DFT results

* Cu(111) (clean surface), Cl atom (bonded to 3 Cu of the surface; one of 2 alike) of reacted GeCl2 (split into Ge (on Cu) and 2 × Cl (on Cu)), coverage 1.14 per nm²: PBEsol ΔSCF on r²SCAN+rVV10 geometries (remark: its lab check passed, but had no case like this; other products may be lower) Cl 2p3/2 core-level binding energy (CLBE, Fermi-level reference, aligned to one measured peak) 198.37 eV
* monoclinic HfO2 in P21/c, Ca on Hf's site: r2SCAN net atomic charge of Ca from Bader analysis, defect charge state 0 1.57 e, net atomic charge of Ca from Bader analysis, defect charge state -2 1.56 e